{"compound": "CaHgBr₂(112̄0) surface", "space_group": "R3̄m, #166", "system": "film 8.3 angstroms in thickness", "method": "HISS", "calculated bandgap energy [eV]": 3.36}
{"compound": "Ba5O4", "space_group": "I4/m", "method": "HSE06", "calculated bandgap energy [eV]": 0.00}
{"compound": "Fe₂Pd₃Ni", "system": "(100)-cut slab, ~12 Å slab cut parallel to {112} of the tetragonal parent structure, with Ru occupying the outermost Fe sites", "method": "HSE06", "calculated bandgap energy [eV]": 0.00}
{"compound": "YNiAl₃(001) surface", "space_group": "Pnma, #62", "system": "film 5.3 angstroms in thickness", "method": "PBEsol", "calculated bandgap energy [eV]": 0.00}
{"compound": "CoCrAs₂(100) surface", "space_group": "Pmn2₁, #31", "system": "film 5.2 angstroms in thickness", "method": "HSE06", "calculated bandgap energy [eV]": 0.00}
{"compound": "CoNi₃Pt₄Se₁₆", "space_group": "P1, #1", "method": "r²SCAN", "calculated bandgap energy [eV]": 0.00}
{"compound": "Cs₅CuSb₂", "space_group": "R3̄m, #166", "method": "revM06", "calculated bandgap energy [eV]": 2.51}
{"compound": "TiCu₃", "space_group": "Fm3̄m, #225", "method": "r2SCAN-L", "calculated bandgap energy [eV]": 0.00}
{"compound": "V₂MoCr(110) surface", "space_group": "Fm3̄m, #225", "system": "film 6.3 angstroms in thickness", "method": "r²SCAN", "calculated bandgap energy [eV]": 0.00}
{"compound": "CaGa₃Al(100) surface", "space_group": "I4mm, #107", "system": "film 8.6 angstroms in thickness", "method": "HSE06", "calculated bandgap energy [eV]": 0.00}
{"compound": "SrMgAgAl₂(010) surface", "space_group": "Imm2, #44", "system": "film 9.0 angstroms in thickness", "method": "HSE06", "calculated bandgap energy [eV]": 0.00}
{"compound": "AuN₂Se", "space_group": "P1̄, #2", "method": "HSE06+D3(BJ)", "calculated bandgap energy [eV]": 1.90}
{"compound": "ScTe(112̄0) surface", "space_group": "P6₃/mmc, #194", "system": "film 4.1 angstroms in thickness", "method": "HISS", "calculated bandgap energy [eV]": 0.00}
{"compound": "K₂Se₅", "space_group": "C2/m, #12", "method": "PBEsol", "calculated bandgap energy [eV]": 0.47}
{"compound": "Cu₅AgAl₉", "space_group": "C2, #5", "method": "r²SCAN", "calculated bandgap energy [eV]": 0.00}
{"compound": "As₅P₃", "space_group": "P1, #1", "method": "vdW-DF2", "calculated bandgap energy [eV]": 0.40}